Simulation summary

| Compound | Symmetry | System | Method | Remark | Computed band gap [eV] | experiment |
|---|---|---|---|---|---|---|
| SnGeSi2O8 | C2 | - | HSE06@PBE | - | 5.1 | - |
| AlIn2Ga3As6 | No. 8 | - | PBE+D3(BJ) | doubtful: the gap is so narrow that the bands may be crossed or inverted | 0.1 | - |
| Zr4C3N | No. 166 | (11-20) face, 8.3 Å thick | LDA | - | 0.0 | - |
| InGaS2 | R3m | sheet, 4 layers | PBE+D3(BJ) | - | 0.8 | - |
| InGaSSe | No. 160 | sheet, thickness of 2 layers | rev-vdW-DF2 | - | 1.0 | - |
| MgO | Fm-3m | - | HSE06 | - | 6.5 | band gap = 7.8 eV (rock-salt, approximate) |
| K5Cl4Br | No. 166 | - | PBE | - | 4.5 | - |
| CuInSe2 | No. 156 | (11-20) face, 4.1 Å thick | PBE+D3(BJ) | - | 1.0 | bulk CuInSe2 (phase not stated): band gap = 1.01 eV (77 K, electroreflectance) |
| Bi6Se2STe6 | - | sheet | revPBE+D3(BJ) | - | 1.0 | - |
| Na2CdSnS4 | No. 121 | (001) face, 6.6 Å thick | HSE06@PBE | - | 1.5 | - |
| CdHg2Te3 | No. 44 | (010) face, 20.8 Å thick | r²SCAN | - | 0.6 | - |
| NaAgLi2H8N4 | No. 5 | - | HSE06 | - | 3.6 | - |